Simulation summary

Within HISS, interstitial Si in β-Si3N4 (P63/m) (net spin 0 μB at charge 0 and 1 μB at charge -1) (remark: the spin is unsure) is found to have a mass-weighted displacement ΔQ between the charge states (0/-1) of 3.91 amu^½ Å and a largest displacement of an atom between the charge states (0/-1) of 0.64 Å. Within HSE06 hybrid DFT, Rh on Hf's site in monoclinic HfO2 (P21/c) (net spin 2 μB at charge +1 and 1 μB at charge 0) (remark: the spin is unsure) is found to have a mass-weighted displacement ΔQ between the charge states (+1/0) of 2.34 amu^½ Å and a largest displacement of an atom between the charge states (+1/0) of 0.15 Å. Within HSE06 hybrid DFT, C on Si's site next to interstitial H in 4H-SiC (P63mc) (on the quasi-cubic site of Si, net spin 1 μB at charge 0 and 0 μB at charge -1) is found to have a mass-weighted displacement ΔQ between the charge states (0/-1) of 1.06 amu^½ Å and a largest displacement of an atom between the charge states (0/-1) of 0.35 Å. Pd incorporated on the Si sublattice (Pd_Si) in quartz (silica) (P3221) (total magnetization (μB): 0 for q = -2, 1 for q = -3) was studied in r2SCAN meta-GGA (remark: an unsure charge correction; one charge would lose its carrier to a band; a lower state was found), where its mass-weighted displacement ΔQ between the charge states (-2/-3) equals 11.94 amu^½ Å and its largest displacement of an atom between the charge states (-2/-3) equals 1.21 Å. Li incorporated on the Zn sublattice paired with an O vacancy defect (Li_Zn–Vac_O) in IGZO (InGaZnO4) (P2/m) (cation-ordered structure, O site coordinated by 3 In + 1 Zn, average distance 2.12 Å, total magnetic moment 0 μB for q = +1 and 1 μB for q = 0, metastable configuration for q = +1) was studied in HSE06 hybrid DFT (remark: one charge is never the lowest (negative U)), where its mass-weighted displacement ΔQ between the charge states (+1/0) equals 3.84 amu^½ Å and its largest displacement of an atom between the charge states (+1/0) equals 0.17 Å. Within r2SCAN meta-GGA, K incorporated on the Ga sublattice (K_Ga) in gallium nitride (GaN) (total magnetization (μB): 2 for q = 0, 1 for q = -1) (remark: the spin is unsure) is found to have a mass-weighted displacement ΔQ between the charge states (0/-1) of 1.75 amu^½ Å and a largest displacement of an atom between the charge states (0/-1) of 0.15 Å. Within HSE06 hybrid DFT, Ga on Si's site next to interstitial C in diamond cubic Si (Fd-3m) (net spin 1 μB at charge 0 and 0 μB at charge -1, in a metastable form at charge 0) is found to have a mass-weighted displacement ΔQ between the charge states (0/-1) of 1.05 amu^½ Å and a largest displacement of an atom between the charge states (0/-1) of 0.12 Å.